formula	space group	functional	width of the energy range where the principal components of Re ε differ in sign [eV]	average interband dielectric loss factor ε″ over the 800–2500 nm band
AuSn₂P	R-3m	r2SCAN	0.00	61